Simulation summary

Formula & Space group & Functional & Surface energy σ [J/m2] \\
\hline
Zr2Cu2Al(111) & #65 & r2SCAN & 1.63 \\